First-principles data

PBEsol gives CaO$_{2}$ (Immm, #71) ((100) biaxial strain, ε = -1.5%) an energy relative to the unstrained cell of 3.276 meV/atom and a mean in-plane stress, positive in tension of -2.536 GPa.

vdW-DF-cx gives NaCuC$_{2}$ (P4/mmm, #123) ((110) biaxial strain, ε = +2%) an energy relative to the unstrained cell of 9.406 meV/atom and a mean in-plane stress, positive in tension of 4.269 GPa.

SCAN gives LaPbSbO$_{6}$ (P312, #149) (biaxially strained by +2% in the (11$\bar{2}$0) plane, cell otherwise fixed) an energy relative to the unstrained cell of 9.366 meV/atom and a mean in-plane stress, positive in tension of 5.155 GPa.

PET-OMAD-S (machine-learned potential) predicts that Cu$_{4}$AlGaS$_{6}$ (Cm, #8) (biaxially strained by +2.4% in the (001) plane, cell otherwise fixed) has an energy relative to the unstrained cell of 11.96 meV/atom and a mean in-plane stress, positive in tension of 4.228 GPa.

rMS-RPBEl gives Ba$_{2}$AlNbO$_{6}$ (Fm$\bar{3}$m, #225) (uniaxially strained by -1.2% along [111]) an energy relative to the unstrained cell of 1.938 meV/atom and a uniaxial stress, positive in tension of -3.687 GPa.

LDA predicts that Pb3SnS4 (R-3m) (+2.4% biaxial strain in the (0001) plane, other dimensions held) has an energy relative to the unstrained cell of 12.01 meV/atom and a mean in-plane stress, positive in tension of 3.155 GPa.

r²SCAN+D4 gives In$_{2}$O$_{3}$ (C2/m, #12) (uniaxially strained by -3% along [100]) an energy relative to the unstrained cell of 4.075 meV/atom and a uniaxial stress, positive in tension of -3.531 GPa.

PBEsol gives AlB$_{2}$N$_{3}$ (Imm2, #44) (uniaxially strained by -1.5% along [010]) an energy relative to the unstrained cell of 3.033 meV/atom and a uniaxial stress, positive in tension of -8.911 GPa.

vdW-DF-cx predicts that Hg$_{4}$ZnS$_{5}$ (I$\bar{4}$m2, #119) (uniaxially strained by +1% along [100]) has an energy relative to the unstrained cell of 0.305 meV/atom and a uniaxial stress, positive in tension of 0.411 GPa.

PET-OMAD-S (machine-learned potential) predicts that AgTlSe (Pnma, #62) ((010) biaxial strain, ε = -2.4%) has an energy relative to the unstrained cell of 3.652 meV/atom and a mean in-plane stress, positive in tension of -1.002 GPa.

Tersoff (force field) gives lonsdaleite Ge (uniaxially strained by +3% along [1$\bar{1}$00]) an energy relative to the unstrained cell of 8.849 meV/atom and a uniaxial stress, positive in tension of 4.148 GPa.

r2SCAN predicts that Al2B3N5 (Imm2) (+2% biaxial strain in the (001) plane, other dimensions held) has an energy relative to the unstrained cell of 11.62 meV/atom and a mean in-plane stress, positive in tension of 12.41 GPa.

rigid-ion Morse (force field) predicts that Mg$_{4}$ZnO$_{5}$ (R$\bar{3}$m, #166) ((0001) biaxial strain, ε = +0.8%) has an energy relative to the unstrained cell of 1.305 meV/atom and a mean in-plane stress, positive in tension of 2.735 GPa.

PET-MAD-S 1.6+D3(BJ) (machine-learned potential) predicts that AlN (P42/mnm) (+2% biaxial strain in the (110) plane, other dimensions held) has an energy relative to the unstrained cell of 12.41 meV/atom and a mean in-plane stress, positive in tension of 8.942 GPa.

SevenNet-l3i5 (machine-learned potential) gives WTiSi$_{3}$C$_{5}$ (P3m1, #156) (uniaxially strained by -0.8% along [11$\bar{2}$0]) an energy relative to the unstrained cell of 0.547 meV/atom and a uniaxial stress, positive in tension of -1.912 GPa.

LDA predicts that Ca$_{3}$Cd$_{2}$Cu$_{2}$As$_{4}$ (P$\bar{3}$m1, #164) (biaxially strained by -2.25% in the (11$\bar{2}$0) plane, cell otherwise fixed) has an energy relative to the unstrained cell of 10.83 meV/atom and a mean in-plane stress, positive in tension of -3.969 GPa.

r2SCAN gives Cd4S3Te (Cm) (-1% uniaxial strain along [100]) an energy relative to the unstrained cell of 0.370 meV/atom and a uniaxial stress, positive in tension of -0.427 GPa.

PBEsol gives orthorhombic V$_{2}$O$_{5}$ (Pmmn, #59) ((100) biaxial strain, ε = -1.5%) an energy relative to the unstrained cell of 2.013 meV/atom and a mean in-plane stress, positive in tension of -1.752 GPa.

r²SCAN+D4 predicts that SrO$_{3}$ (Aea2, #41) ([100], [010] shear strain component = +1.5%) has an energy relative to the unstrained cell of 0.326 meV/atom and a shear stress of 0.493 GPa.

PBEsol gives Zn$_{2}$Ga$_{2}$O$_{5}$ (R3m, #160) (biaxially strained by +3% in the (10$\bar{1}$0) plane, cell otherwise fixed) (remark: doubtful: two programs disagree under PBEsol) an energy relative to the unstrained cell of 21.74 meV/atom.

r2SCAN predicts that chalcostibite CuSbS2 (Pnma) (+1.5% uniaxial strain along [100]) has an energy relative to the unstrained cell of 1.459 meV/atom and a uniaxial stress, positive in tension of 1.473 GPa.

MACE-MPA-0 (machine-learned potential) predicts that Li$_{2}$Tl$_{2}$STe$_{3}$ (C2, #5) ((001) biaxial strain, ε = -1%) has an energy relative to the unstrained cell of 0.695 meV/atom and a mean in-plane stress, positive in tension of -0.353 GPa.

r2SCAN gives B3As2Sb (I-4m2) (-2% biaxial strain in the (001) plane) an energy relative to the unstrained cell of 11.19 meV/atom and a mean in-plane stress, positive in tension of -6.062 GPa.

r²SCAN+D4 gives Cs$_{5}$H$_{3}$F$_{2}$ (C2/m, #12) ((001) biaxial strain, ε = -1.2%) an energy relative to the unstrained cell of 0.777 meV/atom and a mean in-plane stress, positive in tension of -0.361 GPa.